With DFT-PBEsol, we obtain for RbLiMoO<sub>4</sub> [P6<sub>3</sub>] (remark: doubtful) a hole mass (harmonic mean over directions) of 5.230 m_e.

Calculations on InAl<sub>2</sub>PSb<sub>2</sub> [Imm2] with DFT-r2SCAN yield a hole mass (harmonic mean over directions) of 0.195 m_e, a shear modulus (Hill average) of 33.44 GPa, a Young's modulus (Hill average) of 84.55 GPa, a Poisson's ratio (Hill average) of 0.264, a longitudinal speed of sound in a polycrystal of 4.874 km/s and a transverse speed of sound in a polycrystal of 2.759 km/s.

Calculations on a 2D sheet of C<sub>3</sub>NH<sub>5</sub>Br [P-1] (1-layer) with r2SCAN+rVV10 (remark: doubtful) yield a hole mass (harmonic mean over directions) of 3.727 m_e.

Calculations on a 2D sheet of ordered ZrS<sub>1.75</sub>Se<sub>0.25</sub> [Cm] (layer count 3) with TASK yield a hole mass (harmonic mean over directions) of 0.302 m_e.